Computed values

At the DFT (r2SCAN) level, orthorhombic gadolinium oxyhydroxide (GdO(OH)) (Pnma) shows a volumetric mass density of 7.76 g/cc, an energy above the lowest-energy combination of other phases of 102 meV per atom and a cohesive energy of 5.69 eV/atom. At the r²SCAN+U+rVV10 level, rhombohedral MnHg3O2F6 (R-3m) shows a volumetric mass density of 8.02 g/cc and an energy above the lowest-energy combination of other phases of -34 meV per atom. According to DFT (r2SCAN), rhombohedral RuAgO3 (R-3c) has a volumetric mass density of 6.71 g/cc, an energy above the lowest-energy combination of other phases of -24 meV per atom and a cohesive energy of 4.34 eV/atom. At the DFT (r2SCAN) level, tetragonal strontium dichromate (SrCr2O7) (P42/nmc) shows a volumetric mass density of 3.38 g/cc, an energy above the lowest-energy combination of other phases of -4 meV per atom and a cohesive energy of 5.07 eV/atom. According to DFT (r2SCAN), rhombohedral Al3Au2PdHf3 (R3m) (spin-paired calculation) has a volumetric mass density of 10.85 g/cc, a cohesive energy of 5.13 eV/atom and a density of states at the Fermi level of 0.55 per eV per atom. At the optB86b-vdW level, triclinic AuIBr (P-1) shows a volumetric mass density of 7.32 g/cc, an energy above the lowest-energy combination of other phases of 8 meV per atom and a density of states at the Fermi level of 0.11 per eV per atom. At the DFT (r2SCAN) level, cubic Cd2PtY (Fm-3m) shows a volumetric mass density of 10.55 g/cc, an energy above the lowest-energy combination of other phases of 221 meV per atom, a cohesive energy of 3.49 eV/atom and a density of states at the Fermi level of 0.40 per eV per atom. At the DFT (r2SCAN) level, tetragonal Mn2Na2SbAs (P4mm) shows a volumetric mass density of 4.32 g/cc, an energy above the lowest-energy combination of other phases of 14 meV per atom and a cohesive energy of 2.92 eV/atom. At the r²SCAN+U level, Na3FeO4 (C2/m) shows a volumetric mass density of 3.64 g/cc and a density of states at the Fermi level of 0.258 per eV per atom. According to r²SCAN+rVV10, monoclinic VAgCl6 (C2/c) has a volumetric mass density of 3.19 g/cc, an energy above the lowest-energy combination of other phases of 19 meV per atom and a cohesive energy of 3.11 eV/atom. In experiments on AlCr2 (I4/mmm), the density is 5.633 g/cm³ (X-ray). According to DFT (r2SCAN), tetragonal AlCr2 (I4/mmm) has a volumetric mass density of 5.42 g/cc, a cohesive energy of 3.67 eV/atom and a density of states at the Fermi level of 0.09 per eV per atom. According to DFT-PBE, orthorhombic Fe2HfSi2 (Pbcm) (spin-paired calculation) has a volumetric mass density of 8.82 g/cc, a cohesive energy of 5.71 eV/atom and a density of states at the Fermi level of 0.62 per eV per atom. In experiments on ErCl3 (C2/m), the density is 3.77 g/cm³ (monoclinic, 298 K, X-ray density). According to DFT (r2SCAN), monoclinic erbium chloride (ErCl3) (C2/m) has a volumetric mass density of 3.66 g/cc and an energy above the lowest-energy combination of other phases of -502 meV per atom. Experiment gives ThTi2O6 (C2/c) a density of 6.462 g/cm³ (α, synthetic, flux method, X-ray diffraction). According to DFT-PBE, monoclinic thorium titanate (ThTi2O6) (C2/c) has a volumetric mass density of 6.32 g/cc, an energy above the lowest-energy combination of other phases of 16 meV per atom and a cohesive energy of 7.27 eV/atom. Experimentally, NaFeF4 (NaNbO2F2 type, P21/c) has a density of 3.28 g/cm³ (single crystal, measured density). At the DFT (r2SCAN) level, rhombohedral sodium tetrafluoroferrate (NaFeF4) (R-3) shows a volumetric mass density of 3.27 g/cc, an energy above the lowest-energy combination of other phases of 24 meV per atom and a cohesive energy of 4.29 eV/atom. At the r²SCAN+rVV10 level, monoclinic Sn3Li2O7 (C2/m) shows a volumetric mass density of 5.66 g/cc, an energy above the lowest-energy combination of other phases of 115 meV per atom and a cohesive energy of 4.72 eV/atom.